Simulation summary

Within Boltzmann equation in the hybrid HSE06, O₄PbZn₂ in Imma is found to have a share of the lattice thermal conductivity that is tunnelling between modes at 300 K by the Boltzmann equation in HSE06 of 5.00 %, a ratio of the best direction's lattice thermal conductivity to the worst's at 300 K by the Boltzmann equation in HSE06 of 1.12, a lattice thermal conductivity in its worst direction at 300 K by the Boltzmann equation in HSE06 of 7.94 W/(m K), a mean width of the phonons, as a share of their frequency, at 300 K by the Boltzmann equation in HSE06 of 3.40 %, a mean lattice thermal conductivity at 300 K by the Boltzmann equation in HSE06 of 8.52 W/(m K) and a mean lattice thermal conductivity in HSE06 at 300 K in grains of 20 nm of 2.61 W/(m K).
Cu2HgSiTe3Se in Cm was studied in Boltzmann equation in the hybrid HSE06, where its share of the lattice thermal conductivity that is tunnelling between modes at 300 K by the Boltzmann equation in HSE06 equals 5.36 %, its ratio of the best direction's lattice thermal conductivity to the worst's at 300 K by the Boltzmann equation in HSE06 equals 1.18, its lattice thermal conductivity in its worst direction at 300 K by the Boltzmann equation in HSE06 equals 1.50 W/(m K), its mean width of the phonons, as a share of their frequency, at 300 K by the Boltzmann equation in HSE06 equals 3.32 % and its mean lattice thermal conductivity in HSE06 at 300 K equals 1.64 W/(m K).
Within Boltzmann equation in the hybrid HSE06, O₅SiV₂ in I4₁/amd is found to have a share of the lattice thermal conductivity that is tunnelling between modes at 300 K by the Boltzmann equation in HSE06 of 5.82 % and a mean width of the phonons, as a share of their frequency, at 300 K by the Boltzmann equation in HSE06 of 1.40 %.
Within Boltzmann equation in the hybrid HSE06, Mg5SeS4 in I4/mmm is found to have a share of the lattice thermal conductivity that is tunnelling between modes at 300 K by the Boltzmann equation in HSE06 of 7.00 %, a ratio of the best direction's lattice thermal conductivity to the worst's at 300 K by the Boltzmann equation in HSE06 of 1.48, a lattice thermal conductivity in its worst direction at 300 K by the Boltzmann equation in HSE06 of 5.34 W/(m K), a mean width of the phonons, as a share of their frequency, at 300 K by the Boltzmann equation in HSE06 of 2.40 % and a mean lattice thermal conductivity in HSE06 at 300 K of 7.03 W/(m K).
Experiment gives CaWO4 (I41/a) a thermal conductivity of 4.6 W/(m K) (single crystal). scheelite-type calcium tungstate was studied in Boltzmann equation in the hybrid HSE06, where its share of the lattice thermal conductivity that is tunnelling between modes at 300 K by the Boltzmann equation in HSE06 equals 14.65 %, its ratio of the best direction's lattice thermal conductivity to the worst's at 300 K by the Boltzmann equation in HSE06 equals 1.05, its lattice thermal conductivity in its worst direction at 300 K by the Boltzmann equation in HSE06 equals 2.30 W/(m K), its mean width of the phonons, as a share of their frequency, at 300 K by the Boltzmann equation in HSE06 equals 3.17 % and its mean lattice thermal conductivity in HSE06 at 300 K equals 2.37 W/(m K).
BaCuScTe₃ in Cmcm was studied in Boltzmann equation in the hybrid HSE06, where its share of the lattice thermal conductivity that is tunnelling between modes at 300 K by the Boltzmann equation in HSE06 equals 8.42 %, its ratio of the best direction's lattice thermal conductivity to the worst's at 300 K by the Boltzmann equation in HSE06 equals 2.56, its lattice thermal conductivity in its worst direction at 300 K by the Boltzmann equation in HSE06 equals 0.96 W/(m K), its mean width of the phonons, as a share of their frequency, at 300 K by the Boltzmann equation in HSE06 equals 3.16 %, its mean lattice thermal conductivity at 300 K by the Boltzmann equation in HSE06 equals 1.57 W/(m K) and its mean lattice thermal conductivity in HSE06 at 300 K in grains of 20 nm equals 0.932 W/(m K).
Within Boltzmann equation in the hybrid HSE06, Ca₃Al₂O₆ (tricalcium aluminate) in I4/mmm is found to have a share of the lattice thermal conductivity that is tunnelling between modes at 300 K by the Boltzmann equation in HSE06 of 11.97 %, a ratio of the best direction's lattice thermal conductivity to the worst's at 300 K by the Boltzmann equation in HSE06 of 1.84, a lattice thermal conductivity in HSE06 at 300 K in the worst direction of 4.37 W/(m K), a mean width of the phonons, as a share of their frequency, at 300 K by the Boltzmann equation in HSE06 of 2.91 % and a mean lattice thermal conductivity at 300 K by the Boltzmann equation in HSE06 of 6.83 W/(m K).
O₈Ta₂Zn₃ in C2/c was studied in Boltzmann equation in the hybrid HSE06, where its share of the lattice thermal conductivity that is tunnelling between modes at 300 K by the Boltzmann equation in HSE06 equals 6.17 %, its ratio of the best direction's lattice thermal conductivity to the worst's at 300 K by the Boltzmann equation in HSE06 equals 1.30, its lattice thermal conductivity in its worst direction at 300 K by the Boltzmann equation in HSE06 equals 5.72 W/(m K), its mean width of the phonons, as a share of their frequency, at 300 K by the Boltzmann equation in HSE06 equals 2.05 % and its mean lattice thermal conductivity in HSE06 at 300 K equals 6.52 W/(m K).
Within Boltzmann equation in the hybrid HSE06, Si2ON2 in Cmc21 is found to have a share of the lattice thermal conductivity that is tunnelling between modes at 300 K by the Boltzmann equation in HSE06 of 0.25 %, a ratio of the best direction's lattice thermal conductivity to the worst's at 300 K by the Boltzmann equation in HSE06 of 1.29, a lattice thermal conductivity in its worst direction at 300 K by the Boltzmann equation in HSE06 of 76.67 W/(m K), a mean width of the phonons, as a share of their frequency, in HSE06 at 300 K of 0.4 % and a mean lattice thermal conductivity in HSE06 at 300 K of 91.41 W/(m K).
Within Boltzmann equation in the hybrid HSE06, BaCuLaS₃ in Pnma is found to have a share of the lattice thermal conductivity that is tunnelling between modes at 300 K by the Boltzmann equation in HSE06 of 12.05 %, a ratio of the best direction's lattice thermal conductivity to the worst's at 300 K by the Boltzmann equation in HSE06 of 1.41, a lattice thermal conductivity in HSE06 at 300 K in the worst direction of 1.61 W/(m K), a mean width of the phonons, as a share of their frequency, at 300 K by the Boltzmann equation in HSE06 of 3.70 % and a mean lattice thermal conductivity at 300 K by the Boltzmann equation in HSE06 of 1.87 W/(m K).
In the lab, GaN (P63mc) shows a thermal conductivity of 220 W/(m K). Within Boltzmann equation in the hybrid HSE06, wurtzite gallium nitride is found to have a share of the lattice thermal conductivity that is tunnelling between modes at 300 K by the Boltzmann equation in HSE06 of 0.02 %, a ratio of the lattice thermal conductivity in HSE06 at 300 K in the best direction to that in the worst of 1.02, a lattice thermal conductivity in HSE06 at 300 K in the worst direction of 231.75 W/(m K), a mean width of the phonons, as a share of their frequency, in HSE06 at 300 K of 0.2 % and a mean lattice thermal conductivity at 300 K by the Boltzmann equation in HSE06 of 235.04 W/(m K).
Sc4Zr3O12 in P-1 was studied in Boltzmann equation in the hybrid HSE06, where its share of the lattice thermal conductivity that is tunnelling between modes at 300 K by the Boltzmann equation in HSE06 equals 28.76 %, its ratio of the lattice thermal conductivity in HSE06 at 300 K in the best direction to that in the worst equals 1.29, its lattice thermal conductivity in HSE06 at 300 K in the worst direction equals 3.09 W/(m K), its mean width of the phonons, as a share of their frequency, in HSE06 at 300 K equals 3.5 % and its mean lattice thermal conductivity at 300 K by the Boltzmann equation in HSE06 equals 3.45 W/(m K).
In₅Sb₃SnTe in P1 was studied in Boltzmann equation in the hybrid HSE06, where its share of the lattice thermal conductivity that is tunnelling between modes at 300 K by the Boltzmann equation in HSE06 equals 1.66 % and its mean width of the phonons, as a share of their frequency, in HSE06 at 300 K equals 1.2 %.
rhombohedral YOF in R-3m was studied in Boltzmann equation in the hybrid HSE06, where its share of the lattice thermal conductivity that is tunnelling between modes at 300 K by the Boltzmann equation in HSE06 equals 6.00 %, its ratio of the best direction's lattice thermal conductivity to the worst's at 300 K by the Boltzmann equation in HSE06 equals 1.53, its lattice thermal conductivity in its worst direction at 300 K by the Boltzmann equation in HSE06 equals 4.61 W/(m K), its mean width of the phonons, as a share of their frequency, at 300 K by the Boltzmann equation in HSE06 equals 3.10 % and its mean lattice thermal conductivity in HSE06 at 300 K equals 6.23 W/(m K).
F₁₀Ni₃Rb₄ in I4/mmm was studied in Boltzmann equation in the hybrid HSE06, where its share of the lattice thermal conductivity that is tunnelling between modes at 300 K by the Boltzmann equation in HSE06 equals 13.05 % and its mean width of the phonons, as a share of their frequency, at 300 K by the Boltzmann equation in HSE06 equals 3.68 %.
Te₅Y₂ in Cmcm was studied in Boltzmann equation in the hybrid HSE06+D3 (remark: relaxed again to a volume 8% smaller than its try's), where its share of the lattice thermal conductivity that is tunnelling between modes at 300 K by the Boltzmann equation in HSE06 equals 6.27 % and its mean width of the phonons, as a share of their frequency, at 300 K by the Boltzmann equation in HSE06 equals 1.33 %.
BaGeNa₂O₄ in I-42m was studied in Boltzmann equation in the hybrid HSE06, where its share of the lattice thermal conductivity that is tunnelling between modes at 300 K by the Boltzmann equation in HSE06 equals 17.51 %, its ratio of the best direction's lattice thermal conductivity to the worst's at 300 K by the Boltzmann equation in HSE06 equals 1.43, its lattice thermal conductivity in its worst direction at 300 K by the Boltzmann equation in HSE06 equals 1.58 W/(m K), its mean width of the phonons, as a share of their frequency, at 300 K by the Boltzmann equation in HSE06 equals 4.64 % and its mean lattice thermal conductivity in HSE06 at 300 K equals 2.04 W/(m K).
GeO₈Ti₃ in C222 was studied in Boltzmann equation in the hybrid HSE06, where its share of the lattice thermal conductivity that is tunnelling between modes at 300 K by the Boltzmann equation in HSE06 equals 6.67 %, its ratio of the best direction's lattice thermal conductivity to the worst's at 300 K by the Boltzmann equation in HSE06 equals 1.41, its lattice thermal conductivity in its worst direction at 300 K by the Boltzmann equation in HSE06 equals 9.38 W/(m K), its mean width of the phonons, as a share of their frequency, at 300 K by the Boltzmann equation in HSE06 equals 2.51 %, its mean lattice thermal conductivity at 300 K by the Boltzmann equation in HSE06 equals 11.92 W/(m K) and its mean lattice thermal conductivity in HSE06 at 300 K in grains of 20 nm equals 5.2 W/(m K).
Mg2Si5N8 in Cc was studied in Boltzmann equation in the hybrid HSE06, where its share of the lattice thermal conductivity that is tunnelling between modes at 300 K by the Boltzmann equation in HSE06 equals 7.15 %, its ratio of the lattice thermal conductivity in HSE06 at 300 K in the best direction to that in the worst equals 1.7, its lattice thermal conductivity in HSE06 at 300 K in the worst direction equals 7.96 W/(m K), its mean width of the phonons, as a share of their frequency, in HSE06 at 300 K equals 1.2 % and its mean lattice thermal conductivity at 300 K by the Boltzmann equation in HSE06 equals 10.61 W/(m K).
Within Boltzmann equation in the hybrid HSE06, GeSiO4 in I-4 is found to have a share of the lattice thermal conductivity that is tunnelling between modes at 300 K by the Boltzmann equation in HSE06 of 2.07 %, a ratio of the best direction's lattice thermal conductivity to the worst's at 300 K by the Boltzmann equation in HSE06 of 1.39, a lattice thermal conductivity in its worst direction at 300 K by the Boltzmann equation in HSE06 of 8.42 W/(m K), a mean width of the phonons, as a share of their frequency, at 300 K by the Boltzmann equation in HSE06 of 1.98 % and a mean lattice thermal conductivity in HSE06 at 300 K of 10.6 W/(m K).
NiSeO₄ (nickel selenate) in Cmcm was studied in Boltzmann equation in the hybrid HSE06, where its share of the lattice thermal conductivity that is tunnelling between modes at 300 K by the Boltzmann equation in HSE06 equals 3.00 % and its mean width of the phonons, as a share of their frequency, at 300 K by the Boltzmann equation in HSE06 equals 1.90 %.
Within Boltzmann equation in the hybrid HSE06, O₄SnZr in Cmmm is found to have a share of the lattice thermal conductivity that is tunnelling between modes at 300 K by the Boltzmann equation in HSE06 of 0.99 %, a ratio of the lattice thermal conductivity in HSE06 at 300 K in the best direction to that in the worst of 1.62, a lattice thermal conductivity in HSE06 at 300 K in the worst direction of 24.84 W/(m K), a mean width of the phonons, as a share of their frequency, in HSE06 at 300 K of 1.3 % and a mean lattice thermal conductivity at 300 K by the Boltzmann equation in HSE06 of 30.45 W/(m K).
Within Boltzmann equation in the hybrid HSE06, ZnMo8O10 in I41md is found to have a share of the lattice thermal conductivity that is tunnelling between modes at 300 K by the Boltzmann equation in HSE06 of 3.53 % and a mean width of the phonons, as a share of their frequency, at 300 K by the Boltzmann equation in HSE06 of 0.72 %.
Mg3ZnS4 in P-43m was studied in Boltzmann equation in the hybrid HSE06, where its share of the lattice thermal conductivity that is tunnelling between modes at 300 K by the Boltzmann equation in HSE06 equals 1.53 %, its ratio of the best direction's lattice thermal conductivity to the worst's at 300 K by the Boltzmann equation in HSE06 equals 1.00, its lattice thermal conductivity in its worst direction at 300 K by the Boltzmann equation in HSE06 equals 17.82 W/(m K), its mean width of the phonons, as a share of their frequency, at 300 K by the Boltzmann equation in HSE06 equals 0.77 % and its mean lattice thermal conductivity in HSE06 at 300 K equals 17.82 W/(m K).
Within Boltzmann equation in the hybrid HSE06+D3, BiGdTe₃ in R3m is found to have a share of the lattice thermal conductivity that is tunnelling between modes at 300 K by the Boltzmann equation in HSE06 of 2.14 % and a mean width of the phonons, as a share of their frequency, in HSE06 at 300 K of 1.3 %.
As measured, Si3N4 (P63/m) has a thermal conductivity of 0.3 W/(cm K) (β, ceramic, 298 K, hot-pressed). Within Boltzmann equation in the hybrid HSE06, beta-Si3N4 in P63/m is found to have a share of the lattice thermal conductivity that is tunnelling between modes at 300 K by the Boltzmann equation in HSE06 of 0.10 %, a ratio of the best direction's lattice thermal conductivity to the worst's at 300 K by the Boltzmann equation in HSE06 of 2.36, a lattice thermal conductivity in its worst direction at 300 K by the Boltzmann equation in HSE06 of 137.82 W/(m K), a mean width of the phonons, as a share of their frequency, at 300 K by the Boltzmann equation in HSE06 of 0.17 % and a mean lattice thermal conductivity in HSE06 at 300 K of 200.2 W/(m K).
As measured, Ga0.5Al0.5As (alloy, F-43m) has a thermal conductivity of 11 W/(m K) (alloy). CuAu-ordered Ga₀.₅Al₀.₅As was studied in Boltzmann equation in the hybrid HSE06, where its share of the lattice thermal conductivity that is tunnelling between modes at 300 K by the Boltzmann equation in HSE06 equals 0.07 %, its ratio of the best direction's lattice thermal conductivity to the worst's at 300 K by the Boltzmann equation in HSE06 equals 1.14, its lattice thermal conductivity in its worst direction at 300 K by the Boltzmann equation in HSE06 equals 39.22 W/(m K), its mean width of the phonons, as a share of their frequency, at 300 K by the Boltzmann equation in HSE06 equals 0.33 %, its mean lattice thermal conductivity at 300 K by the Boltzmann equation in HSE06 equals 42.97 W/(m K) and its mean lattice thermal conductivity in HSE06 at 300 K in grains of 20 nm equals 6.24 W/(m K).
GeSc₄Te₄ in C2/m was studied in Boltzmann equation in the hybrid HSE06, where its share of the lattice thermal conductivity that is tunnelling between modes at 300 K by the Boltzmann equation in HSE06 equals 3.04 % and its mean width of the phonons, as a share of their frequency, at 300 K by the Boltzmann equation in HSE06 equals 1.34 %.
Within Boltzmann equation in the hybrid HSE06, O₃SrZn₂ in Immm is found to have a share of the lattice thermal conductivity that is tunnelling between modes at 300 K by the Boltzmann equation in HSE06 of 11.80 %, a ratio of the best direction's lattice thermal conductivity to the worst's at 300 K by the Boltzmann equation in HSE06 of 1.19, a lattice thermal conductivity in its worst direction at 300 K by the Boltzmann equation in HSE06 of 3.64 W/(m K), a mean width of the phonons, as a share of their frequency, at 300 K by the Boltzmann equation in HSE06 of 5.58 %, a mean lattice thermal conductivity at 300 K by the Boltzmann equation in HSE06 of 4.00 W/(m K) and a mean lattice thermal conductivity in HSE06 at 300 K in grains of 20 nm of 2.43 W/(m K).
GeInO₃ in P-31m was studied in Boltzmann equation in the hybrid HSE06, where its share of the lattice thermal conductivity that is tunnelling between modes at 300 K by the Boltzmann equation in HSE06 equals 1.14 %, its ratio of the best direction's lattice thermal conductivity to the worst's at 300 K by the Boltzmann equation in HSE06 equals 1.29, its lattice thermal conductivity in its worst direction at 300 K by the Boltzmann equation in HSE06 equals 17.05 W/(m K), its mean width of the phonons, as a share of their frequency, at 300 K by the Boltzmann equation in HSE06 equals 1.19 % and its mean lattice thermal conductivity in HSE06 at 300 K equals 20.4 W/(m K).
Within Boltzmann equation in the hybrid HSE06, Ni3(AsO4)2 in Cmce is found to have a share of the lattice thermal conductivity that is tunnelling between modes at 300 K by the Boltzmann equation in HSE06 of 3.48 % and a mean width of the phonons, as a share of their frequency, at 300 K by the Boltzmann equation in HSE06 of 1.42 %.
Within Boltzmann equation in the hybrid HSE06, Hf₅K₄O₁₂ in P-3m1 is found to have a share of the lattice thermal conductivity that is tunnelling between modes at 300 K by the Boltzmann equation in HSE06 of 11.35 %, a ratio of the best direction's lattice thermal conductivity to the worst's at 300 K by the Boltzmann equation in HSE06 of 1.32, a lattice thermal conductivity in its worst direction at 300 K by the Boltzmann equation in HSE06 of 3.82 W/(m K), a mean width of the phonons, as a share of their frequency, at 300 K by the Boltzmann equation in HSE06 of 2.48 % and a mean lattice thermal conductivity in HSE06 at 300 K of 4.63 W/(m K).